First-principles data

When Gd on Al's site in ScAl7N8 (space group Cm) (an ordered alloy, on the 2a site with 4 N neighbours at a mean 1.91 Å, in the growth that favours it most, with chemical potentials relative to the elements of -2.62 eV for Gd and -2.23 eV for Al) is calculated with r²SCAN with HSE06 band edges (remark: the host itself is unstable; the chemical potentials are unsure; not converged with the cell's size; the guest's 4f shell is frozen; not checked against measurements), the formation energy (charge 0, Fermi level at VBM) is 1.70 eV, the formation energy (charge -1, Fermi level at VBM) is 7.09 eV, the formation energy (charge -2, Fermi level at VBM) is 12.85 eV and the E_form (EF at midgap) is 1.70 eV.
When N in an interstitial position (Nᵢ) in tungstia (space group P2₁/c) (in the growth that favours it most, with chemical potentials relative to the elements of -1.03 eV for N) is calculated with r²SCAN with HSE06 band edges (remark: a lower state may be missing; an unsure finite-size correction; not checked against measurements), the formation energy (charge +5, Fermi level at VBM) is -4.58 eV.
We ran r²SCAN with HSE06 band edges on Co on the Al site (Co_Al) in AlGa₃P₄ (space group P4̄3m) (an ordered alloy, in the growth that favours it most, with chemical potentials relative to the elements of -0.38 eV for Co and -0.83 eV for Al) (remark: not checked against measurements) and found that its formation energy (charge +2, Fermi level at VBM) is 1.57 eV, its formation energy (charge +1, Fermi level at VBM) is 1.43 eV, its formation energy (charge 0, Fermi level at VBM) is 1.71 eV, its formation energy (charge -1, Fermi level at VBM) is 2.33 eV, its formation energy (charge -2, Fermi level at VBM) is 4.47 eV and its E_form (EF at midgap) is 1.19 eV.
We ran r²SCAN with HSE06 band edges on Au on the In site (Au_In) in Al₇InN₈ (space group Cm) (an ordered alloy, with chemical potentials relative to the elements of -0.94 eV for Au and 0 eV for In) (remark: not checked against measurements) and found that its formation energy (charge +2, Fermi level at VBM) is 4.22 eV, its formation energy (charge +1, Fermi level at VBM) is 4.43 eV, its formation energy (charge 0, Fermi level at VBM) is 5.88 eV, its formation energy (charge -1, Fermi level at VBM) is 8.09 eV, its formation energy (charge -2, Fermi level at VBM) is 10.95 eV and its E_form (EF at midgap) is 5.83 eV.